Computed values

r2SCAN+rVV10 predicts that the reaction Ga-O-H* + LaCp3 → Ga-O-La(C5H5)2* + CpH (next cycle's ligand exchange; following O-H* + GaMe3 → O-GaMe2* + CH4 and then O-GaMe2* + H2O → O-GaMe(OH)* + CH4 and then O-GaMe(OH)* + H2O → O-Ga(OH)2* + CH4; the grafted Ga is bonded to one O and one OH of the surface) on α-cristobalite SiO2(101) with 4.9 single silanols per nm² (1.63 nm² cell) (remark: the reference surface relaxed to a lower form; the starting fragment isn't quite the equation's) has a saddle-point distance R(H···C) of the bond formed in the reaction of 1.38 Å, a saddle-point distance R(La···O) of the bond formed in the reaction of 2.54 Å, a TS bond length of the scissile O-H bond of 1.27 Å, a La-C distance at the transition state (a bond that the reaction breaks, shortest of 5) of 2.94 Å, a La-C distance at the transition state (a bond that the reaction breaks, longest of 5) of 3.18 Å and a saddle-point imaginary-mode frequency (lower bound) of 1038 cm⁻¹.

r2SCAN+rVV10 predicts that the reaction O-H* + Mn(EtCp)2 → O-Mn(EtCp)* + EtCpH (first ligand exchange) on monoclinic HfO₂(1̄11) with hydroxyl coverages of 2.3 OH/nm² (terminal) and 2.3 OH/nm² (bridging) (1.31 nm² supercell) (remark: crowded by its periodic images) has a R(H-C) in the transition-state geometry, new bond of 1.36 Å, a R(Mn-O) in the transition-state geometry, new bond of 2.15 Å, a TS bond length of the O–H bond that is cleaved of 1.31 Å, a TS bond length r(Mn–C), shortest of 5 bonds broken in the reaction of 2.39 Å, a TS bond length r(Mn–C), longest of 5 bonds broken in the reaction of 3.25 Å and a lower bound on the imaginary mode frequency at the first-order saddle point of 1076 cm⁻¹.

r2SCAN+rVV10 gives the reaction Si-H* + InMe2(dmp) → Si-InMe(dmp)* + CH4 (ligand exchange on a hydrogen-ended surface; dmp = 3-dimethylaminopropyl) on hydrogen-passivated Si(100)-2×1 surface with one H bonded to each dimer Si atom (cell area 1.18 nm²) a saddle-point distance R(H···C) of the bond formed in the reaction of 1.50 Å, a saddle-point distance R(In···Si) of the bond formed in the reaction of 3.13 Å, a TS bond length of the scissile Si-H bond of 1.84 Å, a TS bond length of the scissile In-C bond of 2.43 Å and a saddle-point imaginary-mode frequency (lower bound) of 1211 cm⁻¹.

r2SCAN+rVV10 gives the reaction O-H* + O-AlMeCl* → (O)2AlCl* + CH4 (later ligand exchange; following O-H* + AlMe2Cl → O-AlMeCl* + CH4; the grafted Al is bonded to one O and one OH of the surface) on hydroxylated hexagonal La₂O₃(0001) with a surface OH concentration of 10.0 × 10¹⁴ cm⁻² (1.20 nm² supercell) a R(H-C) in the transition-state geometry, new bond of 1.40 Å, a TS bond length of the O–H bond that is cleaved of 1.32 Å, a TS bond length of the Al–C bond that is cleaved of 2.18 Å and a lower bound on the imaginary mode frequency at the first-order saddle point of 1340 cm⁻¹.

r2SCAN+rVV10 gives the reaction O-H* + GaMe2Cl → O-GaMeCl* + CH4 (first ligand exchange) on hydroxylated β-Ga₂O₃(010) surface (5.8 terminal OH nm⁻², 5.8 bridging OH nm⁻²) (1.37 nm² supercell) a R(H-C) in the transition-state geometry, new bond of 1.34 Å, a R(Ga-O) in the transition-state geometry, new bond of 2.17 Å, a TS bond length of the O–H bond that is cleaved of 1.33 Å, a TS bond length of the Ga–C bond that is cleaved of 2.18 Å and a lower bound on the imaginary mode frequency at the first-order saddle point of 1086 cm⁻¹.